Simulation summary

Crystal  Space group  Theory  Real part of the dielectric function at 633 nm  Imaginary permittivity ε″ at 633 nm
Pt$_6$Zn$_2$B  Fm-3m, no. 225  r²SCAN  -15  36
ZrZn$_{22}$  Fd-3m, no. 227  r²SCAN  -16  44